Calculated properties

We ran r2SCAN meta-GGA on Mn2TiSe4 (P1) and found that its density of states N(E) averaged over approximately EF ± 0.4 eV is 0.353 states/eV per atom, its spin polarization P close to the Fermi level is 71.63 % and its largest on-site spin moment is 4.430 μ_B. We ran r2SCAN meta-GGA on the V_N[0] defect in Mn2RuZnN (P4/mmm) (supercell of 40 atoms) and found that its density of states N(E) averaged over approximately EF ± 0.4 eV is 0.445 states/eV per atom, its total spin magnetic moment of the cell is 0.000 μ_B and its largest on-site spin moment is 3.357 μ_B. When the Al_Ag[0] defect (site 1 of 3) in Ba2Ag4Ga3Al (C222) (30-atom cell, chemical potentials of the pure elements) is calculated with HSE06 hybrid DFT (remark: doubtful: it includes the strain energy of another functional's geometry), the defect formation enthalpy ΔHf is -0.64 eV. When Cs2N3Cl (P4/mbm) is calculated with HSE06 hybrid DFT, the effective mass of electrons is 0.67 mₑ.